Calculated properties

compound	space group	method	calculated band gap [eV]
VCoGe	I4mm	GGA-PBEsol	0.00